First-principles data

Within hybrid DFT (HSE06), the barium phosphide Ba2P in Fm-3m is found to have an electronic DOS in a window of about ±0.2 eV centered on the Fermi energy of 0.445 states/eV per atom and an average Fermi velocity of 5.264 10⁵ m/s.

AgZrZn2 intermetallic in P4/mmm was studied in r2SCAN+SOC, where its electronic DOS in a window of about ±0.2 eV centered on the Fermi energy equals 0.519 states/eV per atom and its average Fermi velocity equals 6.140 10⁵ m/s.